in-diffusion of P at Si/Ti-terminated C54-TiSi2(131), axes a < b < c, 1.4 P atoms/nm², from its most stable site up to 2.15 Å deep to that 2.15 to 4.3 Å deep by RPBE on rescaled rev-vdW-DF2 geometries (remark: not checked against measurements; a host atom moved far off its site; metastable, as a structure with a displaced host atom lies over 1 eV lower; the saddle leads to a state with a displaced host atom; not the effective barrier, as the route passes a lower minimum that would trap the atom) -> transition-state energy relative to the initial state, excluding zero-point energy 0.41 eV
4H-SiC (P6_3mc), P(C)–N(C) center, most stable configuration of each charge state by r²SCAN (remark: not checked against measurements) -> relaxation volume ΔV_rel of the +1 charge state, Fermi energy at the valence band edge 9.8 Å^3, relaxation volume for q = +1, EF at the CBM 10.2 Å^3, biaxial strain coefficient of the formation energy ((001) plane, tensile strain positive) in charge state +1, Fermi energy at the valence-band maximum -283 meV/%, strain derivative of the defect formation energy for uniaxial stress along [100] (tensile strain positive), charge state +1, EF at the VBM, minimum over defect orientations -123 meV/%, upper limit over orientations of the formation energy vs. tensile strain slope, uniaxial stress along [100], charge +1, Fermi energy at the valence band edge -94 meV/%
zinc-blende BP (F-43m), point defect As(B), in the q = +2 charge state by HSE06 (partly with r2SCAN force constants) + T-matrix (remark: not checked against measurements; from a small supercell, whose images affect the defect strongly) -> lowest resonant phonon-scattering frequency, sharp or broad, from the scattering phase shifts 5.2 THz
zinc-blende GaAs (F-43m), Se(As)–O(As) center, charge +1, spin 1/2, about Cs symmetry, nucleus: As with 4 Ga at 2.43 to 2.46 Å, 6.32 Å from the atom with the most spin by DD-PBE0 on HSE06 geometries (remark: this charge is never the stable one) -> atomic spin population (Voronoi partitioning) 0.013 electrons
amorphous InGaZnO_x (In/Ga/Zn molar ratio 1/1/2), O atom (bonded to 3 In at 2.05 to 2.07 Å), sample 7, generated by quenching, no defect introduced by r²SCAN (remark: such values missed their lab check; a learned potential made the glass) -> ¹⁷O C_Q 4.92 MHz, quadrupole asymmetry parameter η 0.51
In-Zn-O in the amorphous phase (In:Zn at. ratio 1:5), Zn atom (bonded to 4 O; 3.76 Å from the defect) at an O vacancy (charge 0; the missing O was bonded to 1 In and 3 Zn; nearest metals In at 2.1 Å, Zn at 2.2 Å, Zn at 2.5 Å, Zn at 2.7 Å and Zn at 3.1 Å) by HSE06 on r2SCAN geometries (remark: such values missed their lab check; a learned potential made the glass; it may ionize in a larger cell) -> ⁶⁷Zn NMR quadrupolar coupling parameter C_Q -18.9 MHz
gaseous MnCp(CO)(PH3), name: carbonyl(cyclopentadienyl)(phosphine)manganese by PBE0-D3(BJ)//ωB97X-D3(BJ) (remark: a ground state's spin is unsure) -> ΔE_elec (quintet − triplet) 0.35 eV
substrate-free Hf0.5Zr0.5O2 film with a thickness of 6 cation layers, cut parallel to the (001) plane of the polar Pca21 crystal, polar axis c, Hf and Zr in alternating planes, 1×2 cell, with 2 OH⁻ on the positive face and 2 H⁺ on the negative face, doped with 2 Dy for Hf and 1 O vacancy per 53 Å² cell, dopants in the outermost cation layer at the negative face by r2SCAN+rVV10 (remark: not checked against measurements; includes a lasting rearrangement of the host; sensitive to the arrangement of H; the k-mesh can miss a band edge; 4f levels left out) -> ionization potential of the positively poled surface 6.75 eV, IP on the negative side of the polarization 6.55 eV, EA (positive polar face) 2.66 eV, electron affinity χ of the negatively poled surface 2.46 eV, computed energy band gap (counting any surface states) 4.09 eV
the gas-phase ion-pair formation e⁻ + W(CO)5(thf) → W(CO)4(thf)⁻ + CO⁺ + e⁻, thf: tetrahydrofuran by ωB97M-V//ωB97X-D3(BJ) (remark: not checked against measurements) -> thermodynamic threshold (T = 0 K) 14.76 eV
monoclinic ZrO2 (P2_1/c), Vac(O)–Si(Zr) center, q = 0, 3-fold coordinated O site, host O–Zr bond lengths 2.05–2.16 Å by r²SCAN (remark: such values missed their lab check) -> O 1s BE shift vs. defect-free bulk in the initial-state approximation (single atom 3.0 Å from the defect centre, higher-valued of 2 environments at this distance) 0.17 eV, O 1s EB(defective) − EB(pristine) in the initial-state picture for an atom 3.1 Å from the defect centre 0.48 eV, O 1s EB(defective) − EB(pristine) in the initial-state picture for an atom 3.2 Å from the defect centre 0.14 eV, O 1s EB(defective) − EB(pristine) in the initial-state picture for an atom 3.4 Å from the defect centre 0.13 eV, O 1s EB(defective) − EB(pristine) in the initial-state picture for an atom 3.5 Å from the defect centre -0.60 eV, O 1s EB(defective) − EB(pristine) in the initial-state picture for an atom 4.0 Å from the defect centre 0.03 eV
SiGe (F-43m) with O on 6.25% of the Ge sites (1.5×10²¹ cm⁻³), ordered alloy, periodic array of neutral dopants, at the undoped r2SCAN lattice, site symmetry mm2, no spin-orbit coupling by TASK on r2SCAN geometries (remark: not checked against measurements; the host is distorted throughout the cell; its carriers are neither clearly free nor bound) -> energy shift of the bottom of the conduction band on doping, with the cores of the host atoms lined up -0.076 eV, spectral weight PKm(k) of the conduction band edge state 82 %, O-projected weight of the conduction-band edge 3.2 %
substitutional N on the O site in amorphous In-Ga-O (In:Ga = 1:5), mean of 8 sites, 3 Ga neighbours of the replaced O by HSE06 (remark: a learned potential made the glass; not checked against measurements, and a related check on crystals missed; a single hole may be bound too weakly) -> (+/0) thermodynamic transition level below the conduction band edge 1.16 eV, (0/−) thermodynamic transition level below the conduction band edge 1.03 eV, (+/0) thermodynamic transition level above the valence band edge 2.02 eV, (0/−) thermodynamic transition level above the valence band edge 2.15 eV